When Ag2CdMg (space group Fm-3m) is calculated with r²SCAN (remark: not checked against measurements), the ballistic-limit conductance per cross-sectional area, current crossing the (001) plane is 0.799 ×10¹⁵ S/m², the ballistic-limit conductance per cross-sectional area, current crossing the (110) plane is 0.783 ×10¹⁵ S/m², the ballistic-limit conductance per cross-sectional area, current crossing the (111) plane is 0.822 ×10¹⁵ S/m² and the ballistic conductance per area, mean over all planes is 0.800 ×10¹⁵ S/m².
When NiSi3Y (space group Cmmm) (r2SCAN structure, axes a < c < b) is calculated with r2SCAN + SOC, the ballistic-limit conductance per cross-sectional area, current crossing the (111) plane is 0.419 ×10¹⁵ S/m².
We ran HSE on lutetium monosilicide (space group Cmcm) (remark: not checked against measurements) and found that its ballistic-limit conductance per cross-sectional area, current crossing the (001) plane is 0.765 ×10¹⁵ S/m², its ballistic-limit conductance per cross-sectional area, current crossing the (100) plane is 0.229 ×10¹⁵ S/m², its ballistic-limit conductance per cross-sectional area, current crossing the (010) plane is 0.301 ×10¹⁵ S/m², its ballistic-limit conductance per cross-sectional area, current crossing the (110) plane is 0.244 ×10¹⁵ S/m², its ballistic-limit conductance per cross-sectional area, current crossing the (101) plane is 0.590 ×10¹⁵ S/m² and its ballistic-limit conductance per cross-sectional area, current crossing the (011) plane is 0.723 ×10¹⁵ S/m².
We ran GGA-PBEsol on C54 TiSi2 (space group Fddd) (r2SCAN structure, axes a < b < c) and found that its ballistic-limit conductance per cross-sectional area, current crossing the (111) plane is 0.640 ×10¹⁵ S/m².
When CrB-type HfPt (r2SCAN structure, axes a < c < b) is calculated with r²SCAN (remark: the lattice has imaginary phonons at 295 K in one or more functionals), the ballistic-limit conductance per cross-sectional area, current crossing the (001) plane is 0.367 ×10¹⁵ S/m², the ballistic-limit conductance per cross-sectional area, current crossing the (100) plane is 0.501 ×10¹⁵ S/m², the ballistic-limit conductance per cross-sectional area, current crossing the (010) plane is 0.387 ×10¹⁵ S/m², the ballistic-limit conductance per cross-sectional area, current crossing the (110) plane is 0.495 ×10¹⁵ S/m², the ballistic-limit conductance per cross-sectional area, current crossing the (101) plane is 0.491 ×10¹⁵ S/m² and the ballistic-limit conductance per cross-sectional area, current crossing the (011) plane is 0.372 ×10¹⁵ S/m².
We ran r2SCAN + SOC on half-Heusler MgPtSb (remark: not checked against measurements) and found that its ballistic-limit conductance per cross-sectional area, current crossing the (001) plane is 0.578 ×10¹⁵ S/m², its ballistic-limit conductance per cross-sectional area, current crossing the (110) plane is 0.590 ×10¹⁵ S/m², its ballistic-limit conductance per cross-sectional area, current crossing the (111) plane is 0.623 ×10¹⁵ S/m² and its ballistic conductance per area, mean over all planes is 0.599 ×10¹⁵ S/m².
When AsRh2 (space group Fm-3m) is calculated with r²SCAN (remark: not checked against measurements), the ballistic-limit conductance per cross-sectional area, current crossing the (001) plane is 0.749 ×10¹⁵ S/m², the ballistic-limit conductance per cross-sectional area, current crossing the (110) plane is 0.713 ×10¹⁵ S/m², the ballistic-limit conductance per cross-sectional area, current crossing the (111) plane is 0.726 ×10¹⁵ S/m² and the ballistic conductance per area, mean over all planes is 0.727 ×10¹⁵ S/m².
We ran r2SCAN + SOC on Au2Ba (space group P6/mmm) (r2SCAN structure) and found that its ballistic-limit conductance per cross-sectional area, current crossing the (0001) plane is 0.203 ×10¹⁵ S/m², its ballistic-limit conductance per cross-sectional area, current crossing the (10-10) plane is 0.339 ×10¹⁵ S/m², its ballistic-limit conductance per cross-sectional area, current crossing the (11-20) plane is 0.339 ×10¹⁵ S/m² and its ballistic-limit conductance per cross-sectional area, current crossing the (10-11) plane is 0.307 ×10¹⁵ S/m².
When Al2IrLi (space group Fm-3m) is calculated with HSE (remark: not checked against measurements), the ballistic-limit conductance per cross-sectional area, current crossing the (001) plane is 0.893 ×10¹⁵ S/m², the ballistic-limit conductance per cross-sectional area, current crossing the (110) plane is 0.883 ×10¹⁵ S/m², the ballistic-limit conductance per cross-sectional area, current crossing the (111) plane is 0.876 ×10¹⁵ S/m² and the ballistic conductance per area, mean over all planes is 0.887 ×10¹⁵ S/m².
We ran TASK on pentatungsten trisilicide (space group I4/mcm) (remark: not checked against measurements) and found that its ballistic-limit conductance per cross-sectional area, current crossing the (001) plane is 0.419 ×10¹⁵ S/m², its ballistic-limit conductance per cross-sectional area, current crossing the (100) plane is 0.487 ×10¹⁵ S/m², its ballistic-limit conductance per cross-sectional area, current crossing the (110) plane is 0.463 ×10¹⁵ S/m², its ballistic-limit conductance per cross-sectional area, current crossing the (101) plane is 0.446 ×10¹⁵ S/m², its ballistic-limit conductance per cross-sectional area, current crossing the (111) plane is 0.453 ×10¹⁵ S/m² and its ballistic conductance per area, mean over all planes is 0.467 ×10¹⁵ S/m².
When Cu2LaSi2 (space group I4/mmm) (r2SCAN structure) is calculated with r2SCAN + SOC, the ballistic-limit conductance per cross-sectional area, current crossing the (001) plane is 0.505 ×10¹⁵ S/m², the ballistic-limit conductance per cross-sectional area, current crossing the (100) plane is 0.480 ×10¹⁵ S/m², the ballistic-limit conductance per cross-sectional area, current crossing the (110) plane is 0.453 ×10¹⁵ S/m², the ballistic-limit conductance per cross-sectional area, current crossing the (101) plane is 0.488 ×10¹⁵ S/m² and the ballistic-limit conductance per cross-sectional area, current crossing the (111) plane is 0.464 ×10¹⁵ S/m².
When K3Au5Pb (space group Imma) (r2SCAN structure, axes a < c < b) is calculated with HSE, the ballistic-limit conductance per cross-sectional area, current crossing the (001) plane is 0.132 ×10¹⁵ S/m², the ballistic-limit conductance per cross-sectional area, current crossing the (100) plane is 0.233 ×10¹⁵ S/m², the ballistic-limit conductance per cross-sectional area, current crossing the (010) plane is 0.106 ×10¹⁵ S/m², the ballistic-limit conductance per cross-sectional area, current crossing the (110) plane is 0.229 ×10¹⁵ S/m², the ballistic-limit conductance per cross-sectional area, current crossing the (101) plane is 0.210 ×10¹⁵ S/m² and the ballistic-limit conductance per cross-sectional area, current crossing the (011) plane is 0.128 ×10¹⁵ S/m².
We ran HSE on Br5C2La4 (space group Immm) (r2SCAN structure, axes a < b < c) (remark: without dispersion, so weakly bound layers or chains may lie too far apart) and found that its ballistic-limit conductance per cross-sectional area, current crossing the (001) plane is 0.0110 ×10¹⁵ S/m², its ballistic-limit conductance per cross-sectional area, current crossing the (100) plane is 0.194 ×10¹⁵ S/m², its ballistic-limit conductance per cross-sectional area, current crossing the (010) plane is 0.0497 ×10¹⁵ S/m², its ballistic-limit conductance per cross-sectional area, current crossing the (110) plane is 0.175 ×10¹⁵ S/m², its ballistic-limit conductance per cross-sectional area, current crossing the (101) plane is 0.190 ×10¹⁵ S/m² and its ballistic-limit conductance per cross-sectional area, current crossing the (011) plane is 0.0454 ×10¹⁵ S/m².
We ran HSE on InNa2 (space group C2221) (r2SCAN structure, axes a < c < b) (remark: its Fermi surface is small, so slight doping could change this greatly) and found that its ballistic-limit conductance per cross-sectional area, current crossing the (001) plane is 0.0252 ×10¹⁵ S/m², its ballistic-limit conductance per cross-sectional area, current crossing the (100) plane is 0.0240 ×10¹⁵ S/m², its ballistic-limit conductance per cross-sectional area, current crossing the (010) plane is 0.0190 ×10¹⁵ S/m², its ballistic-limit conductance per cross-sectional area, current crossing the (110) plane is 0.0225 ×10¹⁵ S/m², its ballistic-limit conductance per cross-sectional area, current crossing the (101) plane is 0.0247 ×10¹⁵ S/m² and its ballistic-limit conductance per cross-sectional area, current crossing the (011) plane is 0.0242 ×10¹⁵ S/m².
We ran GGA-PBEsol on nickel nitride (space group P6322) (r2SCAN structure) and found that its ballistic-limit conductance per cross-sectional area, current crossing the (0001) plane is 0.685 ×10¹⁵ S/m², its ballistic-limit conductance per cross-sectional area, current crossing the (10-10) plane is 0.416 ×10¹⁵ S/m², its ballistic-limit conductance per cross-sectional area, current crossing the (11-20) plane is 0.418 ×10¹⁵ S/m² and its ballistic-limit conductance per cross-sectional area, current crossing the (10-11) plane is 0.556 ×10¹⁵ S/m².
When Nb5Te4 (space group I4/m) (r2SCAN structure) is calculated with GGA-PBEsol, the ballistic-limit conductance per cross-sectional area, current crossing the (001) plane is 0.402 ×10¹⁵ S/m², the ballistic-limit conductance per cross-sectional area, current crossing the (100) plane is 0.263 ×10¹⁵ S/m², the ballistic-limit conductance per cross-sectional area, current crossing the (110) plane is 0.264 ×10¹⁵ S/m², the ballistic-limit conductance per cross-sectional area, current crossing the (101) plane is 0.386 ×10¹⁵ S/m² and the ballistic-limit conductance per cross-sectional area, current crossing the (111) plane is 0.374 ×10¹⁵ S/m².
When Hg3Sr (space group P63/mmc) (r2SCAN structure) is calculated with r2SCAN + SOC, the ballistic-limit conductance per cross-sectional area, current crossing the (0001) plane is 0.427 ×10¹⁵ S/m², the ballistic-limit conductance per cross-sectional area, current crossing the (10-10) plane is 0.398 ×10¹⁵ S/m², the ballistic-limit conductance per cross-sectional area, current crossing the (11-20) plane is 0.404 ×10¹⁵ S/m² and the ballistic-limit conductance per cross-sectional area, current crossing the (10-11) plane is 0.425 ×10¹⁵ S/m².
We ran HSE on CInTi2 MAX phase (remark: not checked against measurements) and found that its ballistic-limit conductance per cross-sectional area, current crossing the (0001) plane is 0.134 ×10¹⁵ S/m², its ballistic-limit conductance per cross-sectional area, current crossing the (10-10) plane is 0.465 ×10¹⁵ S/m², its ballistic-limit conductance per cross-sectional area, current crossing the (11-20) plane is 0.435 ×10¹⁵ S/m², its ballistic-limit conductance per cross-sectional area, current crossing the (10-11) plane is 0.459 ×10¹⁵ S/m² and its ballistic conductance per area, mean over all planes is 0.376 ×10¹⁵ S/m².
When Cu4Hf3Si4 (space group Immm) (r2SCAN structure, axes a < b < c) is calculated with HSE, the ballistic-limit conductance per cross-sectional area, current crossing the (001) plane is 0.394 ×10¹⁵ S/m², the ballistic-limit conductance per cross-sectional area, current crossing the (100) plane is 0.354 ×10¹⁵ S/m², the ballistic-limit conductance per cross-sectional area, current crossing the (010) plane is 0.475 ×10¹⁵ S/m², the ballistic-limit conductance per cross-sectional area, current crossing the (110) plane is 0.393 ×10¹⁵ S/m², the ballistic-limit conductance per cross-sectional area, current crossing the (101) plane is 0.354 ×10¹⁵ S/m² and the ballistic-limit conductance per cross-sectional area, current crossing the (011) plane is 0.459 ×10¹⁵ S/m².
We ran r2SCAN + SOC on 211 MAX phase AlCTi2 (remark: not checked against measurements) and found that its ballistic-limit conductance per cross-sectional area, current crossing the (0001) plane is 0.182 ×10¹⁵ S/m², its ballistic-limit conductance per cross-sectional area, current crossing the (10-10) plane is 0.542 ×10¹⁵ S/m², its ballistic-limit conductance per cross-sectional area, current crossing the (11-20) plane is 0.521 ×10¹⁵ S/m², its ballistic-limit conductance per cross-sectional area, current crossing the (10-11) plane is 0.538 ×10¹⁵ S/m² and its ballistic conductance per area, mean over all planes is 0.453 ×10¹⁵ S/m².
We ran r2SCAN + SOC on YZn12 (space group I4/mmm) (r2SCAN structure) and found that its ballistic-limit conductance per cross-sectional area, current crossing the (001) plane is 0.589 ×10¹⁵ S/m², its ballistic-limit conductance per cross-sectional area, current crossing the (100) plane is 0.385 ×10¹⁵ S/m², its ballistic-limit conductance per cross-sectional area, current crossing the (110) plane is 0.405 ×10¹⁵ S/m², its ballistic-limit conductance per cross-sectional area, current crossing the (101) plane is 0.549 ×10¹⁵ S/m² and its ballistic-limit conductance per cross-sectional area, current crossing the (111) plane is 0.522 ×10¹⁵ S/m².
We ran HSE on Ru2Si (space group Pnma) (r2SCAN structure, axes b < a < c) and found that its ballistic-limit conductance per cross-sectional area, current crossing the (111) plane is 0.631 ×10¹⁵ S/m².
When B2Co2Y (space group I4/mmm) is calculated with r2SCAN + SOC (remark: not checked against measurements), the ballistic-limit conductance per cross-sectional area, current crossing the (001) plane is 0.664 ×10¹⁵ S/m², the ballistic-limit conductance per cross-sectional area, current crossing the (100) plane is 0.427 ×10¹⁵ S/m², the ballistic-limit conductance per cross-sectional area, current crossing the (110) plane is 0.475 ×10¹⁵ S/m², the ballistic-limit conductance per cross-sectional area, current crossing the (101) plane is 0.477 ×10¹⁵ S/m², the ballistic-limit conductance per cross-sectional area, current crossing the (111) plane is 0.483 ×10¹⁵ S/m² and the ballistic conductance per area, mean over all planes is 0.521 ×10¹⁵ S/m².
We ran LAK on oP10-chromium tetraboride (r2SCAN structure, axes c < a < b) and found that its ballistic-limit conductance per cross-sectional area, current crossing the (001) plane is 0.0935 ×10¹⁵ S/m², its ballistic-limit conductance per cross-sectional area, current crossing the (100) plane is 0.214 ×10¹⁵ S/m², its ballistic-limit conductance per cross-sectional area, current crossing the (010) plane is 0.181 ×10¹⁵ S/m², its ballistic-limit conductance per cross-sectional area, current crossing the (110) plane is 0.199 ×10¹⁵ S/m², its ballistic-limit conductance per cross-sectional area, current crossing the (101) plane is 0.137 ×10¹⁵ S/m² and its ballistic-limit conductance per cross-sectional area, current crossing the (011) plane is 0.123 ×10¹⁵ S/m².